When the Ag1 Cl2 Cs1 (100) surface [P4/nmm, tetragonal] (9.9 Å film) is calculated with MGGAC, the electron affinity is 2.36 eV. We ran optB88-vdW on the Br1 Cl1 H1 Tl1 (010) surface [Cm, monoclinic] (10.0 Å film) and found that its electron affinity is 2.40 eV. We ran r2SCAN on the S5 Sc4 Se1 (010) surface [C2/m, monoclinic] (3.7 Å film) and found that its electron affinity is 4.38 eV. We ran PBEsol on the (11-20) surface of CaZnGe [P63/mmc] (8.5 Å film) and found that its electron affinity is 3.53 eV. When a two-dimensional crystal of Hf1 Se10 Zr4 [C2/m, monoclinic] (2 layers) is calculated with HSE06+D3, the electron affinity is 5.02 eV. We ran HSE06 on a (001)-cut slab of Ag1 B1 S2 (about 9 Å thick (on the ordered crystal's own axes), with Se for the outermost S) and found that its electron affinity is 3.87 eV. We ran OFR2 on the (001) surface of Na3Ca2BiO6 [Fddd] (10.0 Å film) and found that its electron affinity is 2.24 eV. We ran HSE12 on a two-dimensional crystal of Ga1 Ge1 Sb1 Se1 [P3m1, trigonal] (1 layer) and found that its electron affinity is 3.74 eV. We ran r2SCAN on the K1 Rb1 S4 Sb2 (100) surface [C2, monoclinic] (11.4 Å film) and found that its electron affinity is 2.97 eV. We ran TASK on the Cs2 I4 Te1 (101) surface [I4/mmm, tetragonal] (6.4 Å film) and found that its electron affinity is 2.66 eV. When the (11-20) surface of MgHg2ZnS4 [R3m] (10.1 Å film) is calculated with PBEsol, the electron affinity is 4.46 eV. We ran r2SCAN on the Br6 Cr1 Li1 Rb2 (10$\bar{1}$0) surface [P$\bar{3}$m1, trigonal] (12.6 Å film) and found that its electron affinity is 3.78 eV. We ran LDA on the Ca1 Ge1 Mg1 (001) surface [Pnma, orthorhombic] (16.6 Å film) and found that its electron affinity is 2.48 eV. We ran HISS+SOC on a (100) film of CsHSe (about 10 Å thick (on the ordered crystal's own axes)) and found that its electron affinity is 1.11 eV. When a two-dimensional crystal of As2 O3 [C2, monoclinic] (2 layers) is calculated with BEEF-vdW, the electron affinity is 2.25 eV. When the Li2 Si1 Zn1 (0001) surface [P6$_{3}$/mmc, hexagonal] (4.1 Å film) is calculated with PBEsol, the electron affinity is 1.94 eV.